self-consistent phonons (a learned potential corrected by r2SCAN, on DFT's structure as the potential relaxed it when warm) predicts that cubic silver orthophosphate (temperature: 300) has a SCPH anharmonicity σ at T = 300 K excluding zero-point fluctuations (interatomic potential corrected to the r2SCAN level) of 0.30.